{"formula": "LiInNpCl6", "sg": "P-31c", "xc": "r2SCAN+U", "width of the fully spin-polarized energy window below the VBM [eV]": 0.08, "opposite-spin conduction band edge above the CBM [eV]": 0.71}
{"formula": "Ni15ZnGe4", "sg": "P4/mmm", "xc": "r²SCAN", "mean Bader charge on nickel atoms [e]": -0.08, "mean Bader charge on zinc atoms [e]": 0.32, "mean Bader charge on germanium atoms [e]": 0.22}
{"formula": "Ag3Sn", "sg": "Pmm2", "xc": "r²SCAN", "resistivity × MFP, worst axis [×10⁻¹⁶ Ω m²]": 12.0}
{"formula": "Ca3Dy2UN6", "sg": "C2/m", "xc": "r²SCAN", "mean Bader charge on calcium atoms [e]": 1.45, "mean Bader charge on dysprosium atoms [e]": 1.91, "mean Bader charge on uranium atoms [e]": 2.44, "mean Bader charge on nitrogen atoms [e]": -1.77}
{"formula": "antiperovskite Sc3InC", "sg": "Pm-3m", "xc": "r²SCAN", "shortest Sc–C distance [Å]": 2.27, "shortest Sc–In distance [Å]": 3.21}
{"formula": "AuGe2Se2", "sg": "C2/m", "xc": "r2SCAN+rVV10", "⟨V_Bader⟩(Au) [Å3]": 23.1, "⟨V_Bader⟩(Ge) [Å3]": 16.2, "⟨V_Bader⟩(Se) [Å3]": 29.3}
{"formula": "Ni5Rh2", "sg": "C2/c", "xc": "r²SCAN", "formation energy from the elements [eV per atom]": 0.03}
{"formula": "Ag5Ga4Sn", "sg": "C2/m", "xc": "r²SCAN", "density of electronic states at εF [per eV per atom]": 0.32}
{"formula": "Mg3Zn2In2", "sg": "C2/m", "xc": "r²SCAN", "interband ε2 at 3 eV": 8.5, "interband ε2 at 5 eV": 1.3}
{"formula": "SrLaPd4", "sg": "F-43m", "xc": "r²SCAN", "Vzz at the Sr nucleus [×10²¹ V/m²]": 0.00, "Vzz at the La nucleus [×10²¹ V/m²]": 0.00, "Vzz at the Pd nucleus [×10²¹ V/m²]": -12.0, "quadrupole asymmetry parameter for palladium": 0.00, "unsigned quadrupole coupling constant (QCC) of Pd [MHz]": 192, "Pd NQR frequency ν_NQR (highest line) [MHz]": 57.5}
{"formula": "NaCuMnSe2S", "sg": "Cmcm", "xc": "r²SCAN", "Drude plasma frequency [eV]": 2.40, "root-mean-square Fermi velocity [×10⁵ m/s]": 3.72, "electrical resistivity times electron MFP [×10⁻¹⁶ Ω m²]": 33.3, "ωp,min [eV]": 1.62, "Drude plasma energy (maximum over directions) [eV]": 2.95, "ρλ product along the best axis [×10⁻¹⁶ Ω m²]": 22.6}
{"formula": "FeScO2Cl2", "sg": "Pmm2", "xc": "r2SCAN+U+rVV10 shifted to the HSE06 gap", "refractive index in the long-wavelength limit": 1.99, "optical permittivity ε_opt": 3.95, "optical constant n at 589 nm": 2.06, "long-wavelength refractive-index anisotropy": 0.109, "birefringence at 589 nm": 0.133, "Abbe value": 17}
{"formula": "YFe2Al2C", "sg": "P4/mmm", "xc": "r²SCAN", "Y 4d partial density of states at the Fermi level per eV per Y atom": 0.58, "Fe 3d partial density of states at the Fermi level per eV per Fe atom": 0.57, "Al 3p partial density of states at the Fermi level per eV per Al atom": 0.20, "C 2p partial density of states at the Fermi level per eV per C atom": 0.098}
{"formula": "SrTiSi2O7", "sg": "Cmcm", "xc": "r²SCAN", "energy separation between the two highest valence bands [eV]": 0.00}
{"formula": "Ba2Ag(BO3)2", "sg": "C2/m", "xc": "r²SCAN", "E(VB) − E(VB−1) in the spin channel of the valence-band maximum [eV]": 0.58}
{"formula": "Cs2ReCl6", "sg": "Fm-3m", "xc": "r2SCAN+rVV10", "maximum sphere-projected spin moment [Bohr magnetons]": 1.83}
{"formula": "TaNb5Sb2", "sg": "P-4m2", "xc": "r²SCAN", "mean Bader charge on tantalum atoms [e]": 0.27, "mean Bader charge on niobium atoms [e]": 0.40, "mean Bader charge on antimony atoms [e]": -1.12}
{"formula": "Rb6Ge2O7", "sg": "P2_1/c", "xc": "r²SCAN", "modulus of elasticity in shear [GPa]": 17.6, "Young's modulus (Y) [GPa]": 45.7, "ν": 0.30, "density [g/cm³]": 4.18, "bulk modulus [GPa]": 37.3, "A^U": 0.13}
{"formula": "Sr3LaV2O8", "sg": "Amm2", "xc": "r2SCAN+U", "second-order elastic constant C44 [GPa]": 75.8, "second-order elastic constant C55 [GPa]": 73.9, "second-order elastic constant C66 [GPa]": 85.8}
{"formula": "Ca4Ni3Zn", "sg": "Pmm2", "xc": "r²SCAN", "Ca 3d partial density of states at the Fermi level per eV per Ca atom": 0.32, "Ni 3d partial density of states at the Fermi level per eV per Ni atom": 0.63, "Zn 3d partial density of states at the Fermi level per eV per Zn atom": 0.008}
{"formula": "Y6Ge2AsTe3", "sg": "C2/m", "xc": "r2SCAN+rVV10", "absorption cross section per unit volume of a small sphere in water from 400 to 700 nm [μm²/μm³]": 13, "absorption cross section per unit volume of a small sphere in water from 700 to 1350 nm [μm²/μm³]": 4.1}
{"formula": "Ti4Co2Pt3", "sg": "P-3m1", "xc": "r²SCAN", "dip position in the reflection spectrum [nm]": 510, "reflectance at the dip [%]": 50}
{"formula": "La2Pd6Ga", "sg": "R-3m", "xc": "r²SCAN", "Drude plasma frequency [eV]": 3.81, "root-mean-square Fermi velocity [×10⁵ m/s]": 5.43, "electrical resistivity times electron MFP [×10⁻¹⁶ Ω m²]": 19.8, "ωp,min [eV]": 3.24, "Drude plasma energy (maximum over directions) [eV]": 4.75, "ρλ product along the best axis [×10⁻¹⁶ Ω m²]": 13.7}
{"formula": "CaNbO3", "sg": "R-3c", "xc": "r²SCAN", "shortest Nb–O distance [Å]": 2.03, "shortest Ca–O distance [Å]": 2.36}